Relaxed structures from a DFT study of a vacancy of O at the 180° domain wall on (11-20) in wurtzite ZnO

They can include metastable forms and reference structures, such as a clean host or a free molecule. Learned potentials proposed many of the starting structures, and made any amorphous part.

The defect with the wall at one place (O119Zn120), relaxed in r2SCAN+rVV10:
239
Lattice="10.3901 0 0 0 11.1751 0 -0.0021 2.7935 24.3539" pbc="T T T"
O 2.776 3.074 0.849
O 7.974 3.07 0.849
O 0.175 4.94 0.835
O 5.377 4.937 0.847
O 7.974 8.656 0.85
O 0.177 10.524 0.846
Zn 4.806 3.09 0.859
Zn 10.004 3.089 0.854
Zn 2.205 4.922 0.852
Zn 7.406 4.918 0.854
O 2.776 8.659 0.851
Zn 4.806 8.675 0.86
Zn 10.005 8.673 0.856
Zn 2.207 10.507 0.858
O 5.376 10.523 0.851
Zn 7.406 10.504 0.859
Zn 4.768 5.868 2.449
Zn 9.965 5.867 2.446
Zn 4.769 0.281 2.453
O 0.197 2.143 2.457
Zn 2.171 2.139 2.451
O 5.393 2.142 2.458
Zn 7.367 2.138 2.452
O 2.794 5.865 2.455
O 7.991 5.864 2.456
O 0.197 7.73 2.462
Zn 2.171 7.727 2.454
O 5.394 7.729 2.461
Zn 7.368 7.726 2.454
O 2.795 11.453 2.459
O 7.991 11.452 2.46
Zn 9.965 11.455 2.452
O 2.792 3.068 4.072
Zn 4.765 3.076 4.072
O 7.987 3.067 4.072
Zn 9.959 3.076 4.073
O 0.194 4.94 4.07
Zn 2.167 4.931 4.07
O 5.389 4.94 4.071
Zn 7.362 4.931 4.07
O 2.792 8.655 4.075
Zn 4.765 8.663 4.075
O 7.988 8.654 4.076
Zn 9.96 8.662 4.08
O 0.195 10.527 4.075
Zn 2.167 10.518 4.073
O 5.39 10.526 4.073
Zn 7.362 10.517 4.074
O 0.197 2.142 5.689
Zn 2.17 2.139 5.692
O 5.393 2.142 5.686
Zn 7.367 2.137 5.693
O 2.794 5.866 5.685
Zn 4.768 5.869 5.691
O 7.991 5.864 5.684
Zn 9.964 5.868 5.694
O 0.196 7.731 5.699
Zn 2.17 7.727 5.697
O 5.394 7.73 5.69
Zn 7.368 7.726 5.699
O 2.795 11.453 5.688
Zn 4.769 11.456 5.693
O 7.991 11.451 5.688
Zn 9.965 11.454 5.698
O 2.775 3.075 7.294
Zn 4.805 3.09 7.284
O 7.974 3.07 7.296
Zn 10.005 3.089 7.292
O 0.175 4.94 7.303
Zn 2.206 4.923 7.287
O 5.376 4.937 7.294
Zn 7.406 4.918 7.285
O 2.774 8.66 7.301
Zn 4.803 8.675 7.29
O 7.977 8.654 7.305
Zn 10.008 8.671 7.311
O 0.176 10.522 7.304
Zn 2.206 10.508 7.288
O 5.377 10.521 7.294
Zn 7.407 10.502 7.288
Zn 2.812 2.128 9.017
O 4.843 2.143 9.006
Zn 8.01 2.123 9.017
O 10.04 2.142 9.017
Zn 0.216 5.885 9.028
O 2.244 5.869 9.009
Zn 5.413 5.884 9.015
O 7.444 5.866 9.008
Zn 2.809 7.718 9.027
O 4.841 7.731 9.014
Zn 8.01 7.714 9.031
O 10.04 7.736 9.047
Zn 0.216 11.467 9.03
O 2.245 11.456 9.009
Zn 5.412 11.471 9.014
O 7.442 11.451 9.01
Zn 0.253 3.068 10.625
O 2.225 3.075 10.616
Zn 5.451 3.074 10.608
O 7.425 3.069 10.618
Zn 2.854 4.934 10.609
O 4.827 4.935 10.615
Zn 8.046 4.93 10.609
O 10.021 4.935 10.633
O 2.226 8.665 10.627
Zn 5.444 8.664 10.617
O 7.42 8.661 10.631
Zn 2.851 10.525 10.611
O 4.825 10.526 10.615
Zn 8.046 10.522 10.613
O 10.018 10.526 10.633
Zn 0.254 8.665 10.665
Zn 2.85 2.142 12.233
O 4.826 2.145 12.227
Zn 8.055 2.139 12.234
Zn 0.267 5.878 12.236
O 2.236 5.872 12.223
Zn 5.443 5.876 12.228
O 7.419 5.869 12.221
O 4.822 7.742 12.242
Zn 8.06 7.725 12.236
O 2.229 11.453 12.232
Zn 5.448 11.457 12.233
O 7.425 11.451 12.236
O 10.03 2.139 12.255
Zn 2.843 7.741 12.252
O 10.033 7.744 12.302
Zn 0.256 11.435 12.264
O 2.229 3.09 13.837
Zn 5.448 3.089 13.833
O 7.425 3.093 13.835
Zn 8.059 4.95 13.833
O 4.822 4.952 13.85
Zn 5.503 8.656 13.848
Zn 2.84 10.498 13.836
O 4.821 10.503 13.834
Zn 8.059 10.518 13.841
Zn 0.257 3.119 13.855
Zn 2.842 4.957 13.855
O 10.033 4.993 13.882
O 7.476 8.637 13.882
O 2.163 8.651 13.858
O 10.033 10.457 13.862
Zn 0.182 8.551 14.037
Zn 2.856 2.144 15.442
O 4.83 2.142 15.441
Zn 8.045 2.146 15.442
O 10.018 2.139 15.441
O 2.163 5.904 15.441
Zn 5.503 5.891 15.441
O 7.476 5.93 15.441
Zn 0.182 6.104 15.441
Zn 2.882 7.733 15.441
O 4.831 7.732 15.441
Zn 8.307 7.733 15.442
Zn 0.263 11.457 15.442
O 2.234 11.459 15.442
Zn 5.441 11.451 15.442
O 7.418 11.461 15.442
Zn 0.182 8.55 16.845
Zn 0.256 3.119 17.028
O 2.229 3.09 17.046
Zn 5.448 3.088 17.049
O 7.424 3.094 17.048
Zn 2.841 4.957 17.027
O 4.822 4.952 17.032
Zn 8.059 4.95 17.048
O 10.033 4.993 17.001
O 7.475 8.637 17.002
O 2.162 8.651 17.024
Zn 5.502 8.656 17.035
Zn 2.84 10.498 17.047
O 4.821 10.503 17.049
Zn 8.059 10.518 17.042
O 10.033 10.457 17.021
O 10.029 2.138 18.627
Zn 0.265 5.876 18.648
Zn 2.841 7.743 18.633
O 4.822 7.741 18.64
Zn 8.058 7.728 18.65
O 10.032 7.743 18.581
Zn 0.255 11.433 18.622
O 7.424 11.452 18.647
Zn 2.849 2.143 18.652
O 4.825 2.144 18.655
Zn 8.054 2.141 18.652
O 2.236 5.872 18.658
Zn 5.442 5.875 18.656
O 7.418 5.871 18.66
O 2.228 11.454 18.651
Zn 5.446 11.454 18.652
Zn 0.257 8.666 20.211
Zn 0.255 3.067 20.251
O 2.228 3.071 20.269
Zn 5.453 3.074 20.269
O 7.427 3.067 20.268
Zn 2.856 4.933 20.266
O 4.829 4.938 20.27
Zn 8.048 4.931 20.267
O 10.023 4.936 20.252
O 2.229 8.662 20.258
Zn 5.448 8.664 20.259
O 7.424 8.659 20.256
Zn 2.854 10.525 20.266
O 4.827 10.528 20.271
Zn 8.049 10.523 20.265
O 10.02 10.529 20.254
O 10.024 7.735 21.842
Zn 0.253 5.87 21.875
O 2.225 5.867 21.879
Zn 5.45 5.87 21.889
O 7.424 5.868 21.881
Zn 2.848 7.729 21.876
O 4.823 7.73 21.875
Zn 8.05 7.729 21.877
Zn 0.252 11.453 21.878
O 2.225 11.455 21.882
Zn 5.448 11.457 21.892
O 7.422 11.452 21.881
Zn 2.85 13.316 21.889
O 4.824 13.318 21.884
Zn 8.048 13.313 21.89
O 10.021 13.317 21.873
Zn 0.216 3.089 23.476
O 2.245 3.074 23.491
Zn 5.41 3.09 23.484
O 7.441 3.071 23.491
Zn 2.811 4.922 23.48
O 4.842 4.937 23.49
Zn 8.009 4.919 23.48
O 10.039 4.939 23.481
Zn 0.215 8.671 23.457
O 2.244 8.659 23.482
Zn 5.411 8.675 23.477
O 7.442 8.656 23.483
Zn 2.811 10.506 23.481
O 4.842 10.522 23.492
Zn 8.009 10.504 23.481
O 10.039 10.521 23.484

The defect with the wall at one place (O119Zn120), relaxed in r2SCAN+rVV10:
239
Lattice="10.3901 0 0 0 11.1751 0 -0.0021 2.7935 24.3539" pbc="T T T"
O 2.782 3.069 0.87
Zn 4.812 3.089 0.875
O 7.978 3.074 0.869
Zn 10.007 3.085 0.89
O 0.184 4.935 0.877
Zn 2.213 4.916 0.877
O 5.381 4.936 0.866
Zn 7.411 4.922 0.877
O 2.78 8.659 0.868
Zn 4.811 8.678 0.876
O 7.979 8.662 0.87
Zn 10.008 8.678 0.889
O 0.184 10.53 0.907
Zn 2.214 10.507 0.891
O 5.382 10.524 0.875
Zn 7.415 10.511 0.888
O 0.206 2.145 2.494
Zn 2.177 2.141 2.474
O 5.399 2.144 2.475
Zn 7.372 2.144 2.472
O 2.799 5.863 2.478
Zn 4.773 5.868 2.468
O 7.998 5.868 2.477
Zn 9.971 5.861 2.486
O 0.203 7.728 2.493
Zn 2.178 7.724 2.469
O 5.397 7.729 2.475
Zn 7.37 7.727 2.47
O 2.804 11.455 2.492
Zn 4.78 11.457 2.478
O 7.997 11.458 2.487
Zn 9.97 11.459 2.525
O 2.799 3.07 4.097
Zn 4.776 3.075 4.094
O 7.995 3.072 4.092
Zn 9.967 3.054 4.124
O 0.194 4.933 4.115
Zn 2.168 4.933 4.095
O 5.398 4.939 4.087
Zn 7.373 4.936 4.094
O 2.805 8.663 4.082
Zn 4.781 8.67 4.089
O 7.987 8.666 4.084
Zn 9.957 8.672 4.097
Zn 2.164 10.519 4.097
O 5.402 10.536 4.103
Zn 7.381 10.535 4.112
O 0.191 10.538 4.162
O 0.191 2.076 5.723
Zn 2.165 2.137 5.702
O 5.403 2.122 5.694
Zn 7.383 2.117 5.697
O 2.799 5.887 5.695
Zn 4.776 5.883 5.694
O 7.995 5.884 5.697
Zn 9.967 5.913 5.715
Zn 2.165 7.744 5.694
O 5.401 7.746 5.71
O 0.19 7.787 5.742
Zn 7.382 7.751 5.715
O 2.748 11.431 5.742
Zn 4.721 11.45 5.708
O 8.061 11.445 5.719
Zn 10.042 11.345 5.897
O 2.806 3.08 7.302
Zn 4.782 3.071 7.302
O 7.989 3.077 7.302
Zn 9.961 3.076 7.303
O 0.205 4.933 7.302
Zn 2.179 4.941 7.302
O 5.394 4.936 7.302
Zn 7.367 4.938 7.302
O 2.747 8.724 7.302
Zn 4.72 8.685 7.302
O 8.061 8.697 7.301
Zn 10.041 8.898 7.302
Zn 1.916 10.527 7.302
O 5.393 10.527 7.302
Zn 7.341 10.527 7.302
Zn 10.041 11.345 8.706
O 0.191 2.076 8.882
Zn 2.164 2.137 8.902
O 5.402 2.122 8.91
Zn 7.383 2.116 8.907
O 2.799 5.888 8.909
Zn 4.775 5.883 8.909
O 7.994 5.884 8.906
Zn 9.967 5.913 8.888
Zn 2.164 7.744 8.909
O 5.401 7.746 8.893
O 0.19 7.787 8.861
Zn 7.381 7.751 8.887
O 2.747 11.431 8.862
Zn 4.72 11.45 8.895
O 8.061 11.445 8.885
O 0.19 10.537 10.441
O 2.798 3.071 10.508
Zn 4.776 3.073 10.513
O 7.994 3.073 10.512
Zn 9.967 3.053 10.483
O 0.194 4.932 10.488
Zn 2.169 4.935 10.512
O 5.397 4.938 10.516
Zn 7.373 4.937 10.512
O 2.804 8.665 10.521
Zn 4.781 8.669 10.516
O 7.986 8.667 10.519
Zn 9.957 8.671 10.508
Zn 2.164 10.522 10.51
O 5.401 10.535 10.501
Zn 7.381 10.537 10.493
O 0.201 2.148 12.115
Zn 2.173 2.142 12.125
O 5.394 2.147 12.132
Zn 7.368 2.144 12.127
O 2.794 5.861 12.129
Zn 4.768 5.868 12.129
O 7.994 5.865 12.13
Zn 9.967 5.861 12.112
O 0.199 7.731 12.112
Zn 2.174 7.725 12.127
O 5.392 7.731 12.13
Zn 7.366 7.727 12.126
O 2.798 11.453 12.117
Zn 4.774 11.458 12.12
O 7.993 11.456 12.119
Zn 9.965 11.46 12.072
O 2.799 3.071 13.742
O 7.996 3.074 13.743
Zn 9.969 3.072 13.739
O 0.2 4.936 13.734
O 5.397 4.936 13.744
Zn 7.371 4.934 13.749
O 2.797 8.662 13.741
Zn 4.771 8.664 13.749
O 7.996 8.661 13.74
Zn 9.969 8.664 13.736
O 0.197 10.529 13.703
Zn 2.171 10.523 13.738
O 5.398 10.524 13.736
Zn 7.373 10.523 13.737
Zn 4.773 3.076 13.752
Zn 2.173 4.932 13.75
O 0.182 2.14 15.344
Zn 2.211 2.123 15.341
Zn 7.409 2.125 15.342
Zn 4.81 5.883 15.344
Zn 10.005 5.883 15.336
O 0.182 7.733 15.342
Zn 2.212 7.713 15.341
Zn 7.409 7.716 15.34
O 2.778 11.449 15.343
Zn 4.81 11.468 15.337
O 7.977 11.452 15.343
Zn 10.006 11.465 15.317
O 5.379 2.14 15.353
O 2.779 5.865 15.352
O 7.976 5.867 15.352
O 5.378 7.731 15.351
O 10.048 10.526 17.05
Zn 0.217 3.084 17.07
O 2.248 3.068 17.064
Zn 5.416 3.087 17.075
O 7.447 3.071 17.065
Zn 2.816 4.916 17.073
O 4.846 4.934 17.065
Zn 8.015 4.919 17.073
O 10.046 4.935 17.06
Zn 0.218 8.675 17.069
O 2.248 8.657 17.064
Zn 5.417 8.677 17.074
O 7.447 8.661 17.064
Zn 2.816 10.505 17.069
O 4.846 10.524 17.061
Zn 8.018 10.509 17.066
O 10.026 2.142 18.676
Zn 0.258 5.866 18.667
O 2.231 5.863 18.674
Zn 5.454 5.867 18.667
O 7.428 5.864 18.674
Zn 2.856 7.724 18.666
O 4.829 7.728 18.673
Zn 8.051 7.726 18.666
O 10.025 7.729 18.671
Zn 0.257 11.454 18.66
O 2.231 11.451 18.671
Zn 5.454 11.455 18.664
O 7.429 11.451 18.67
Zn 2.855 13.312 18.669
O 4.829 13.316 18.675
Zn 8.052 13.313 18.669
Zn 0.262 3.074 20.294
O 2.235 3.065 20.291
Zn 5.457 3.075 20.29
O 7.43 3.066 20.29
Zn 2.86 4.928 20.288
O 4.832 4.938 20.287
Zn 8.055 4.929 20.288
O 10.028 4.938 20.289
Zn 0.263 8.662 20.288
O 2.235 8.654 20.287
Zn 5.458 8.663 20.287
O 7.43 8.655 20.287
Zn 2.86 10.517 20.285
O 4.833 10.526 20.285
Zn 8.055 10.518 20.285
O 10.028 10.527 20.285
Zn 0.258 5.865 21.913
O 2.231 5.862 21.902
Zn 5.454 5.867 21.908
O 7.427 5.864 21.902
Zn 2.855 7.724 21.908
O 4.829 7.728 21.9
Zn 8.052 7.726 21.907
O 10.025 7.729 21.903
Zn 0.258 11.455 21.908
O 2.231 11.451 21.899
Zn 5.454 11.456 21.906
O 7.428 11.452 21.899
Zn 2.854 13.313 21.914
O 4.828 13.316 21.904
Zn 8.052 13.314 21.911
O 10.026 13.318 21.913
Zn 0.214 3.082 23.525
O 2.245 3.066 23.519
Zn 5.418 3.087 23.505
O 7.448 3.071 23.515
Zn 2.815 4.913 23.502
O 4.845 4.933 23.509
Zn 8.016 4.919 23.503
O 10.046 4.934 23.518
Zn 0.217 8.675 23.507
O 2.248 8.657 23.51
Zn 5.417 8.677 23.498
O 7.447 8.662 23.509
Zn 2.816 10.505 23.5
O 4.846 10.524 23.508
Zn 8.016 10.509 23.502
O 10.047 10.527 23.518

The defect with the wall at one place (O119Zn120), relaxed in r2SCAN+rVV10:
239
Lattice="10.3901 0 0 0 11.1751 0 -0.0021 2.7935 24.3539" pbc="T T T"
O 2.777 3.071 0.859
Zn 4.808 3.088 0.868
O 7.974 3.07 0.861
Zn 10.004 3.087 0.872
O 0.179 4.936 0.858
Zn 2.209 4.919 0.865
O 5.377 4.935 0.857
Zn 7.407 4.918 0.867
O 2.777 8.66 0.855
Zn 4.808 8.677 0.864
O 7.974 8.659 0.857
Zn 10.004 8.677 0.865
O 0.178 10.527 0.853
Zn 2.209 10.508 0.862
O 5.377 10.524 0.855
Zn 7.407 10.507 0.864
Zn 4.769 0.282 2.457
Zn 9.965 0.282 2.46
O 0.197 2.145 2.479
Zn 2.171 2.14 2.463
O 5.395 2.143 2.47
Zn 7.369 2.139 2.466
O 2.796 5.866 2.466
Zn 4.77 5.869 2.459
O 7.992 5.865 2.468
Zn 9.966 5.867 2.463
O 0.198 7.731 2.468
Zn 2.172 7.727 2.457
O 5.394 7.73 2.464
Zn 7.368 7.726 2.459
O 2.795 11.454 2.463
O 7.992 11.453 2.466
O 2.793 3.067 4.085
Zn 4.766 3.075 4.085
O 7.989 3.066 4.089
Zn 9.962 3.073 4.101
O 0.196 4.938 4.086
Zn 2.168 4.93 4.079
O 5.391 4.938 4.078
Zn 7.364 4.929 4.081
O 2.793 8.658 4.077
Zn 4.766 8.665 4.077
O 7.988 8.656 4.08
Zn 9.96 8.666 4.083
O 0.194 10.53 4.085
Zn 2.167 10.52 4.077
O 5.391 10.528 4.078
Zn 7.363 10.519 4.08
O 0.194 2.146 5.726
Zn 2.168 2.141 5.706
O 5.396 2.144 5.701
Zn 7.371 2.14 5.713
O 2.797 5.868 5.691
Zn 4.771 5.868 5.698
O 7.991 5.863 5.695
Zn 9.964 5.867 5.707
O 0.197 7.73 5.698
Zn 2.17 7.728 5.695
O 5.395 7.729 5.69
Zn 7.369 7.725 5.701
O 2.794 11.457 5.69
Zn 4.768 11.459 5.696
O 7.99 11.451 5.695
Zn 9.964 11.456 5.71
O 2.771 3.081 7.307
Zn 4.799 3.09 7.299
O 7.986 3.068 7.317
Zn 10.019 3.09 7.345
O 0.175 4.942 7.315
Zn 2.203 4.93 7.292
O 5.38 4.934 7.299
Zn 7.409 4.914 7.295
O 2.773 8.66 7.298
Zn 4.802 8.674 7.288
O 7.978 8.655 7.305
Zn 10.009 8.667 7.308
O 0.177 10.522 7.316
Zn 2.212 10.509 7.292
O 5.369 10.522 7.299
Zn 7.399 10.5 7.292
Zn 2.792 2.148 9.037
Zn 8.014 2.119 9.033
O 4.832 2.153 9.026
O 2.247 5.869 9.017
Zn 5.406 5.88 9.021
O 7.441 5.861 9.019
Zn 2.808 7.717 9.023
O 4.841 7.728 9.01
Zn 8.012 7.708 9.026
O 10.044 7.722 9.037
Zn 0.23 11.483 9.027
O 2.256 11.465 9.005
Zn 5.395 11.477 9.015
O 7.429 11.456 9.007
O 10.045 2.156 9.086
Zn 0.219 5.862 9.056
O 2.158 3.067 10.635
Zn 5.498 3.07 10.617
Zn 2.839 4.909 10.608
O 4.818 4.914 10.61
Zn 8.056 4.926 10.613
O 10.029 4.869 10.638
Zn 0.253 8.707 10.622
O 2.225 8.681 10.612
Zn 5.445 8.678 10.602
O 7.421 8.68 10.611
Zn 2.839 10.544 10.624
O 4.818 10.538 10.626
Zn 8.057 10.533 10.604
O 7.47 3.049 10.661
O 10.031 10.578 10.656
Zn 0.178 2.966 10.808
Zn 2.882 2.144 12.217
O 4.829 2.146 12.215
Zn 8.308 2.143 12.22
Zn 0.262 5.871 12.219
O 2.233 5.871 12.216
Zn 5.441 5.866 12.217
O 7.417 5.872 12.216
Zn 2.856 7.73 12.216
O 4.828 7.731 12.214
Zn 8.045 7.731 12.219
O 10.018 7.728 12.214
O 2.161 11.49 12.214
Zn 5.504 11.481 12.216
O 7.476 11.515 12.214
Zn 0.182 11.691 12.218
Zn 0.179 2.962 13.618
O 7.473 3.049 13.777
O 2.16 3.063 13.798
Zn 5.5 3.069 13.808
Zn 2.838 4.91 13.821
O 4.819 4.916 13.823
Zn 8.058 4.93 13.816
O 10.031 4.869 13.796
Zn 0.255 8.706 13.801
O 2.228 8.678 13.819
Zn 5.446 8.677 13.822
O 7.423 8.681 13.822
Zn 2.84 10.545 13.8
O 4.821 10.54 13.805
Zn 8.057 10.538 13.823
O 10.032 10.58 13.775
Zn 8.057 2.141 15.425
Zn 2.839 2.156 15.407
O 4.82 2.154 15.415
O 10.031 2.156 15.356
Zn 0.253 5.846 15.397
O 2.227 5.867 15.425
Zn 5.445 5.867 15.426
O 7.423 5.865 15.421
Zn 2.848 7.731 15.425
O 4.824 7.732 15.429
Zn 8.053 7.729 15.426
O 10.028 7.726 15.401
Zn 0.264 11.464 15.422
O 2.235 11.46 15.432
Zn 5.44 11.463 15.429
O 7.417 11.459 15.435
Zn 0.255 3.077 16.988
O 2.228 3.076 17.033
Zn 5.445 3.075 17.035
O 7.422 3.074 17.03
Zn 2.851 4.94 17.042
O 4.826 4.94 17.045
Zn 8.046 4.939 17.041
O 10.019 4.941 17.028
Zn 0.253 8.653 17.027
O 2.227 8.66 17.043
Zn 5.451 8.66 17.044
O 7.426 8.657 17.042
Zn 2.854 10.523 17.042
O 4.828 10.525 17.043
Zn 8.046 10.522 17.043
O 10.022 10.524 17.026
Zn 2.849 2.144 18.647
Zn 8.051 2.145 18.648
O 10.026 2.15 18.62
Zn 0.254 5.864 18.648
Zn 0.254 11.456 18.646
O 4.825 2.145 18.653
O 2.228 5.867 18.659
Zn 5.449 5.868 18.661
O 7.424 5.865 18.658
Zn 2.851 7.731 18.658
O 4.826 7.732 18.66
Zn 8.049 7.729 18.66
O 10.023 7.732 18.65
O 2.228 11.454 18.657
Zn 5.451 11.457 18.659
O 7.426 11.455 18.658
Zn 0.255 3.072 20.248
O 2.228 3.069 20.267
Zn 5.452 3.075 20.267
O 7.426 3.069 20.267
Zn 2.853 4.933 20.271
O 4.827 4.938 20.276
Zn 8.05 4.933 20.272
O 10.023 4.938 20.268
Zn 0.257 8.663 20.266
O 2.229 8.659 20.275
Zn 5.452 8.664 20.274
O 7.425 8.659 20.275
Zn 2.854 10.523 20.27
O 4.828 10.527 20.274
Zn 8.05 10.523 20.271
O 10.023 10.529 20.265
Zn 0.253 5.867 21.891
O 2.227 5.866 21.888
Zn 5.449 5.868 21.896
O 7.423 5.865 21.888
Zn 2.851 7.727 21.894
O 4.825 7.729 21.888
Zn 8.047 7.727 21.895
O 10.021 7.73 21.884
Zn 0.254 11.457 21.889
O 2.227 11.455 21.886
Zn 5.449 11.457 21.894
O 7.423 11.455 21.887
Zn 2.85 13.316 21.888
O 4.825 13.318 21.884
Zn 8.048 13.316 21.889
O 10.022 13.32 21.873
Zn 0.215 3.087 23.479
O 2.245 3.072 23.493
Zn 5.412 3.088 23.485
O 7.443 3.072 23.494
Zn 2.813 4.92 23.489
O 4.843 4.936 23.499
Zn 8.01 4.92 23.49
O 10.04 4.937 23.499
Zn 0.215 8.675 23.487
O 2.245 8.659 23.497
Zn 5.412 8.676 23.489
O 7.442 8.659 23.498
Zn 2.813 10.507 23.486
O 4.843 10.524 23.496
Zn 8.009 10.507 23.487
O 10.04 10.525 23.494

The defect with the wall at one place (O119Zn120), relaxed in r2SCAN+rVV10:
239
Lattice="10.3901 0 0 0 11.1751 0 -0.0021 2.7935 24.3539" pbc="T T T"
O 2.776 3.071 0.862
Zn 4.806 3.089 0.869
O 7.973 3.071 0.859
Zn 10.003 3.086 0.872
O 0.178 4.936 0.858
Zn 2.208 4.92 0.867
O 5.375 4.936 0.857
Zn 7.405 4.919 0.867
O 2.776 8.661 0.857
Zn 4.806 8.678 0.865
O 7.973 8.659 0.856
Zn 10.003 8.676 0.865
O 0.177 10.526 0.853
Zn 2.207 10.509 0.864
O 5.375 10.526 0.855
Zn 7.405 10.508 0.863
Zn 4.767 0.283 2.458
Zn 9.963 0.282 2.459
O 0.196 2.145 2.479
Zn 2.169 2.141 2.466
O 5.392 2.144 2.471
Zn 7.366 2.14 2.463
O 2.794 5.866 2.468
Zn 4.768 5.869 2.459
O 7.99 5.865 2.468
Zn 9.964 5.867 2.463
O 0.196 7.73 2.469
Zn 2.17 7.728 2.459
O 5.392 7.731 2.466
Zn 7.366 7.726 2.458
O 2.793 11.455 2.466
O 7.99 11.454 2.464
O 2.788 3.069 4.091
Zn 4.763 3.075 4.088
O 7.988 3.067 4.086
Zn 9.961 3.071 4.104
O 0.192 4.937 4.087
Zn 2.165 4.934 4.084
O 5.39 4.938 4.08
Zn 7.363 4.931 4.084
O 2.79 8.66 4.08
Zn 4.763 8.664 4.081
O 7.986 8.658 4.079
Zn 9.96 8.663 4.087
O 0.191 10.529 4.084
Zn 2.165 10.524 4.083
O 5.388 10.528 4.08
Zn 7.362 10.522 4.08
O 0.19 2.148 5.731
Zn 2.165 2.143 5.709
O 5.384 2.148 5.705
Zn 7.359 2.141 5.702
O 2.793 5.866 5.696
Zn 4.767 5.869 5.694
O 7.985 5.862 5.699
Zn 9.958 5.867 5.703
O 0.193 7.732 5.702
Zn 2.166 7.73 5.694
O 5.387 7.734 5.695
Zn 7.361 7.725 5.691
O 2.789 11.455 5.697
Zn 4.762 11.459 5.693
O 7.983 11.451 5.696
Zn 9.956 11.456 5.701
O 2.785 3.072 7.333
Zn 4.762 3.075 7.331
O 7.991 3.075 7.314
O 0.199 4.938 7.319
Zn 2.171 4.937 7.314
O 5.391 4.936 7.31
Zn 7.365 4.935 7.323
O 2.79 8.664 7.312
Zn 4.764 8.662 7.316
O 7.989 8.655 7.308
Zn 9.962 8.652 7.329
O 0.199 10.517 7.316
Zn 2.174 10.527 7.321
O 5.381 10.525 7.313
Zn 7.355 10.512 7.31
Zn 9.963 3.08 7.361
Zn 2.15 2.149 8.933
O 5.399 2.147 8.922
Zn 7.426 2.116 8.912
O 2.77 5.872 8.918
Zn 4.798 5.883 8.909
O 7.986 5.86 8.927
Zn 10.023 5.858 8.943
O 0.165 7.725 8.945
Zn 2.196 7.719 8.912
O 5.378 7.726 8.914
Zn 7.409 7.706 8.91
O 7.975 11.441 8.904
O 2.763 11.485 8.916
Zn 4.793 11.487 8.906
Zn 10.001 11.47 8.903
O 0.125 2.159 9
Zn 5.468 3.087 10.646
Zn 2.793 4.9 10.626
O 4.832 4.912 10.618
Zn 8.021 4.899 10.637
O 10.049 4.853 10.642
Zn 0.223 8.728 10.649
O 2.247 8.687 10.619
Zn 5.403 8.697 10.621
O 7.437 8.679 10.619
Zn 2.79 10.542 10.643
O 4.829 10.542 10.631
Zn 8.022 10.515 10.633
O 7.496 3.035 10.656
O 2.17 3.073 10.664
O 10.055 10.583 10.662
Zn 0.148 2.961 10.832
Zn 2.887 2.143 12.22
O 4.832 2.142 12.219
Zn 8.323 2.138 12.2
Zn 0.26 5.866 12.201
O 2.231 5.877 12.217
Zn 5.439 5.867 12.208
O 7.415 5.869 12.214
Zn 2.855 7.733 12.209
O 4.827 7.729 12.214
Zn 8.044 7.726 12.208
O 10.017 7.723 12.212
O 2.158 11.497 12.221
Zn 5.504 11.479 12.207
O 7.476 11.518 12.216
Zn 0.178 11.702 12.204
Zn 0.187 2.971 13.632
O 7.484 3.044 13.766
O 2.165 3.065 13.804
Zn 5.512 3.07 13.81
Zn 2.843 4.911 13.82
O 4.824 4.915 13.82
Zn 8.061 4.926 13.816
O 10.034 4.874 13.793
Zn 0.257 8.709 13.799
O 2.229 8.678 13.818
Zn 5.451 8.678 13.822
O 7.427 8.678 13.818
Zn 2.844 10.543 13.802
O 4.824 10.54 13.804
Zn 8.061 10.534 13.823
O 10.034 10.584 13.769
Zn 8.059 2.139 15.419
Zn 2.845 2.156 15.41
O 4.826 2.154 15.413
O 10.033 2.155 15.358
Zn 0.257 5.848 15.394
O 2.23 5.867 15.424
Zn 5.447 5.867 15.424
O 7.425 5.863 15.418
Zn 2.85 7.732 15.423
O 4.827 7.731 15.427
Zn 8.055 7.728 15.423
O 10.03 7.727 15.399
Zn 0.267 11.462 15.418
O 2.238 11.461 15.432
Zn 5.443 11.461 15.427
O 7.42 11.457 15.433
Zn 0.258 3.077 16.99
O 2.231 3.076 17.034
Zn 5.448 3.075 17.035
O 7.426 3.072 17.026
Zn 2.854 4.94 17.042
O 4.829 4.94 17.044
Zn 8.049 4.938 17.039
O 10.022 4.941 17.026
Zn 0.255 8.653 17.026
O 2.229 8.66 17.042
Zn 5.453 8.659 17.043
O 7.428 8.655 17.04
Zn 2.856 10.522 17.042
O 4.83 10.524 17.042
Zn 8.048 10.521 17.042
O 10.024 10.524 17.024
Zn 2.851 2.144 18.649
Zn 8.052 2.144 18.646
O 10.027 2.15 18.621
Zn 0.256 5.864 18.647
O 10.024 7.732 18.649
Zn 0.256 11.456 18.645
O 4.827 2.145 18.652
O 2.229 5.866 18.659
Zn 5.451 5.868 18.66
O 7.426 5.864 18.656
Zn 2.853 7.731 18.658
O 4.828 7.732 18.659
Zn 8.051 7.728 18.659
O 2.229 11.454 18.657
Zn 5.453 11.456 18.658
O 7.428 11.455 18.656
Zn 0.255 3.071 20.248
O 2.229 3.069 20.268
Zn 5.453 3.074 20.267
O 7.427 3.069 20.265
Zn 2.854 4.933 20.272
O 4.828 4.938 20.276
Zn 8.051 4.933 20.271
O 10.024 4.938 20.267
Zn 0.257 8.663 20.265
O 2.23 8.659 20.275
Zn 5.452 8.664 20.273
O 7.426 8.658 20.273
Zn 2.855 10.523 20.27
O 4.828 10.527 20.273
Zn 8.051 10.522 20.27
O 10.024 10.529 20.264
Zn 0.253 5.867 21.891
O 2.227 5.866 21.888
Zn 5.449 5.868 21.896
O 7.423 5.865 21.887
Zn 2.851 7.727 21.895
O 4.825 7.73 21.888
Zn 8.047 7.727 21.894
O 10.021 7.73 21.883
Zn 0.254 11.457 21.889
O 2.227 11.455 21.887
Zn 5.449 11.457 21.895
O 7.423 11.454 21.886
Zn 2.85 13.316 21.89
O 4.825 13.319 21.884
Zn 8.047 13.316 21.888
O 10.021 13.32 21.873
Zn 0.215 3.087 23.479
O 2.244 3.072 23.494
Zn 5.41 3.09 23.485
O 7.441 3.072 23.492
Zn 2.811 4.92 23.491
O 4.842 4.937 23.5
Zn 8.01 4.92 23.489
O 10.04 4.937 23.498
Zn 0.214 8.675 23.487
O 2.245 8.659 23.498
Zn 5.411 8.677 23.489
O 7.441 8.659 23.497
Zn 2.812 10.508 23.487
O 4.842 10.524 23.497
Zn 8.009 10.507 23.486
O 10.039 10.525 23.494
